Simulation summary

## (111) vacancy-ordered double perovskite Cs₂TiCl₆ surface, thickness t = 5.9 Å
PBEsol results
surface formation energy: 0.07 J m⁻²

## InGa2AlO6 (R3), Hg substituting for In, 1 in 4
RPBE results
total spin magnetic moment of the cell: 1 μ_B
maximum spin magnetic moment on a single atom: 0.127 μ_B

## TaNbGa6 (Cmme), (110) surface, 4.6 Å film
PBE results
surface formation energy: 1.09 J m⁻²

## (010) ordered NiGe₀.₅Si₀.₅ surface (Pmc2₁), thickness t = 5.6 Å
PBE results
remark: doubtful: it includes the strain energy of another functional's geometry
surface formation energy: 2.06 J m⁻²

## Ga₂AlAs₂Sb (Cm)
PBE results
lattice constant a: 15.49 Å
unit-cell parameter b: 4.166 Å
length of lattice vector c: 9.925 Å

## (112̄0) AlN surface, thickness t = 7.8 Å
LDA results
calculated Eg (direct): 2.830 eV
observed: bulk AlN (wurtzite, P63mc): band gap 6.2 eV (298 K)

## W4S3Se5 (P3m1), neutral W vacancy (site 1 of 4), 36-atom cell
PBE+D3(BJ) results
average outward movement of the atoms coordinating the defect site: -0.011 Å
maximum host-atom displacement Δr_max: 0.135 Å

## HfZrSi₂O₈ (I4̄)
PBE results
heat of formation: -3.09 eV/atom

## (100) cotunnite-type CaH₂ surface, thickness t = 11.8 Å
HSE06@PBE results
calculated Eg (direct): 4.482 eV

## (100) TaNbAsP surface (Imm2), thickness t = 8.4 Å
PBEsol results
density of states within about 0.2 eV of the Fermi energy: 0.606 states/eV per atom

## delta-HAlO₂ (Pmn2₁), neutral oxygen vacancy (site 2 of 2), 32-atom supercell, elemental reference states
SevenNet-l3i5 (machine-learned potential) results
formation enthalpy: 4.46 eV

## ScAlN2 (P3m1)
PBEsol results
calculated Eg (direct): 3.217 eV

## (001) CaCl2-type CaBr₂ surface, thickness t = 6.5 Å
HSE06 results
ionization energy: 7.04 eV

## (001) WGe₂ surface (I4/mmm), thickness t = 16.4 Å
PW91 results
remark: doubtful: it includes the strain energy of another functional's geometry
surface formation energy: 1.40 J m⁻²

## (112̄0) In₄NAs₃ surface (R3m), thickness t = 8.1 Å
PBEsol results
calculated bandgap: 0.72 eV

## RuPdSi₄ (R3̄m)
AM05 results
density of states within about 0.2 eV of the Fermi energy: 0.357 states/eV per atom